Computed values

| formula | system | theory | volume per atom [A^3/atom] |
|---|---|---|---|
| ilmenite zinc metastannate | -1% uniaxial strain along [0001] | r²SCAN | 11 |